According to r2SCAN meta-GGA, Er2AlSi3 in Pnma has a formation energy of -0.63 eV per atom.
At the r2SCAN+rVV10 level, tetragonal AlInP<sub>2</sub> (001) [zincblende (100)] on a cubic KMgF<sub>3</sub> (100) substrate shows a work of separation of 0.682 J/m², a shortest distance across of 2.25 Å and an interface dipole of -0.0665 eV.
According to r2SCAN+rVV10 with HSE06 band edges, a cubic K (111)/orthorhombic Cu<sub>3</sub>PSe<sub>4</sub> (010) Schottky contact (remark: this method failed a lab check: a barrier's change between two metals on one substrate) has an electron barrier of 0.154 eV and a hole barrier of 0.918 eV.
According to r2SCAN+rVV10 with HSE06 band edges, a hexagonal Hf<sub>2</sub>S (0001)/monoclinic Ta<sub>2</sub>O<sub>5</sub> (111) Schottky contact (remark: this method failed a lab check: a barrier's change between two metals on one substrate) has an electron barrier of 0.365 eV and a hole barrier of 4.32 eV.
At the r2SCAN+rVV10 level, Fm-3m TaN(100) on P4/nmm NdOBr(001) (remark: this method failed a lab check: work of separation) shows a work of separation of 0.554 J/m².
At the r2SCAN+rVV10 level, tetragonal TbAsO<sub>4</sub> (110) on a rhombohedral Ba<sub>2</sub>BiSbO<sub>6</sub> (10-11) substrate shows a work of separation of 0.817 J/m², a shortest distance across of 2.16 Å and an interface dipole of 2.70 eV.
At the r2SCAN meta-GGA level, the (20-1) Ga<sub>4</sub>SiO<sub>8</sub> surface in C2/m, no. 12 shows an ionization energy of 8.23 eV.
According to r2SCAN+rVV10 with HSE06 band edges, a cubic ScAl<sub>3</sub> (100)/monoclinic ZrSe<sub>3</sub> (001) Schottky contact (remark: this method failed a lab check: a barrier's change between two metals on one substrate) has an electron barrier of 0.0992 eV and a hole barrier of 0.847 eV.
At the r2SCAN+rVV10 level, C2/m Pt3Si(11-1) on Fm-3m VN(100) shows a work of separation of 1.94 J/m², a shortest distance across of 2.08 Å and a contact potential of 1.51 eV.
According to r2SCAN+rVV10 with HSE06 band edges, a cubic Ta (110)/cubic LiAlSi (110) Schottky contact (remark: this method failed a lab check: a barrier's change between two metals on one substrate) has an electron barrier of 0.211 eV and a hole barrier of 0.253 eV.
According to r2SCAN+rVV10, rhombohedral GeTe (11-20) on a monoclinic As<sub>2</sub>Se<sub>3</sub> (010) substrate has a work of separation of 0.369 J/m², a shortest distance across of 3.26 Å and an interface dipole of 0.223 eV.
At the r2SCAN+rVV10 level, cubic YMg (100) on a trigonal SiTe<sub>2</sub> (01-11) substrate shows a work of separation of 3.43 J/m², a shortest distance across of 2.70 Å and a contact potential of -1.70 eV.
At the r2SCAN+rVV10 level, cubic SrTiO<sub>3</sub> (100) on a tetragonal Cu<sub>2</sub>ZnSiTe<sub>4</sub> (001) substrate shows a work of separation of 0.715 J/m², a shortest distance across of 1.92 Å and an interface dipole of -2.27 eV.
According to r2SCAN+rVV10, rhombohedral NdAlO<sub>3</sub> (11-20) on a cubic InP (110) substrate has a work of separation of 0.870 J/m², a shortest distance across of 2.17 Å and an interface dipole of -0.145 eV.
According to a dielectric-dependent hybrid + SOC, the β-Al<sub>0.25</sub>In<sub>0.25</sub>Ga<sub>1.5</sub>O<sub>3</sub>/β-AlIn<sub>0.5</sub>Ga<sub>0.5</sub>O<sub>3</sub> heterojunction, (010) orientation, at the in-plane lattice constant of β-In<sub>0.25</sub>Ga<sub>1.75</sub>O<sub>3</sub> (remark: this method failed a lab check: barrier for holes) has a hole barrier from the first layer into the second of 0.0669 eV.
At the r2SCAN+rVV10 level, an Ir (111)/BeAl<sub>2</sub>O<sub>4</sub> (101) stack (remark: this method failed a lab check: a work of adhesion's change between two substrates) shows a work of separation of 1.25 J/m², a work of adhesion (at most twice the metal's surface energy) of 1.25 J/m² and a contact angle of 125 degrees.